{"formula": "CuPt-ordered In2PAs", "sg": "R3m", "case": "(11-20) surface, 6.3 Å film", "xc": "SevenNet-l3i5 (machine-learned potential)", "E_surf [J m⁻²]": 0.51}
{"formula": "(001) Co3B surface", "sg": "Pnma", "case": "6.5 Å film", "xc": "r²SCAN+rVV10", "average DOS within approximately ±0.2 eV of the Fermi level [states/eV per atom]": 0.734, "DOS spin polarization near E_F [%]": -57.36, "maximum atom-resolved spin moment [Bohr magnetons]": 1.811}
{"formula": "MnFe3", "sg": "Cmmm", "xc": "DFT-PBE", "remark": "without LO-TO splitting", "highest-frequency Γ mode without LO–TO splitting [cm-1]": 317}
{"formula": "3R-MoS2", "sg": "R3m", "case": "sheet, 5 layers", "xc": "HSE06@PBE", "calculated bandgap [eV]": 1.30}
{"formula": "TaWC", "sg": "P3m1", "case": "neutral W monovacancy (V_W), 27-atom cell", "xc": "DFT-PBEsol", "average DOS within approximately ±0.4 eV of the Fermi level [states/eV per atom]": 0.356}
{"formula": "(010) GeSc2SeTe3 surface", "sg": "Imm2", "case": "14.5 Å film", "xc": "DFT (LDA)", "ionization potential (IP) [eV]": 4.76}
{"formula": "BaCa2S3", "sg": "P-3m1", "case": "(11-20) surface, 6.2 Å film", "xc": "PBE+D4", "remark": "doubtful: it includes the strain energy of another functional's geometry", "E_surf [J m⁻²]": 0.91}
{"formula": "(11-20) InGaPAs surface", "sg": "P3m1", "case": "8.1 Å film", "xc": "DFT-r2SCAN", "E_vac − E_CBM [eV]": 3.72}
{"formula": "W3S5Se", "case": "neutral W monovacancy (V_W) (next to 4 S and 2 Se) in a sheet, 27-atom cell", "xc": "DFT-PBEsol", "remark": "doubtful", "work function Φ [eV]": 5.19}
{"formula": "Cu2SSe", "sg": "P3m1", "case": "Sb-for-Se substitution (Sb_Se) (site 2 of 3), 11.1% Sb", "xc": "DFT-PBEsol", "a-axis lattice constant [Å]": 3.798, "unit-cell parameter c [Å]": 16.97, "avg. dopant–NN distance (4 neighbors) [Å]": 2.531, "per-atom volume change ΔV/V_0 [%]": 1.019}
{"formula": "Ge3Sn3N8", "sg": "Pm", "xc": "DFT-r2SCAN", "conduction-band effective mass [mₑ]": 0.17}
{"formula": "Ba6HfTiO10", "sg": "I-42m", "xc": "PBE+U", "remark": "doubtful", "conduction-band effective mass [mₑ]": 1.47}
{"formula": "(100) B2AlN3 surface", "sg": "I-4m2", "case": "6.8 Å film", "xc": "DFT-PBE", "ionization potential (IP) [eV]": 5.41}
{"formula": "Al2TeSe", "case": "Sb-for-Se substitution (Sb_Se) in a sheet, 1 in 9", "xc": "DFT-PBEsol", "energy of substitution [eV]": 2.15}
{"formula": "BaSrNb2O6", "sg": "P4/mmm", "xc": "SCAN", "remark": "doubtful: it includes the strain energy of another functional's geometry", "ΔH_mix relative to SrNbO3 (P4/mbm) and BaNbO3 (P4/mbm) [meV atom⁻¹]": 1.937}
{"formula": "MgVCrO4", "sg": "Imma", "case": "neutral Cr-on-vanadium antisite (Cr_V), 28-atom cell, from the pure elements", "xc": "DFT-PBEsol", "ΔE_f [eV]": 0.91}